formula & system & theory & remark & overall energy barrier including desorption (largest rise from any state to a later one) [eV] \\
\hline
stepped Cl-covered Si(001)-(2×1) with SB steps of the rebonded type & reaction H2(g) + Cl* → H* + HCl(g) (exchange with a surface group; the two bonds swap partners) at a surface Si atom that is rebonded to a step, surface supercell of 4.73 nm² & rev-vdW-DF2//r²SCAN+rVV10 & not checked against measurements; includes a rearrangement after desorption & 1.92 \\
α-cristobalite SiO2(101) with 4.9 single silanols per nm² & reaction O-H* + Hf(OEt)4 → O-Hf(OEt)3* + EtOH (first ligand exchange), 1.63 nm² cell & rev-vdW-DF2//r²SCAN+rVV10 & r2SCAN+rVV10 missed its lab check on barriers; no saddle was found; the barrier from the intact adsorbed state is unknown & 0.84 \\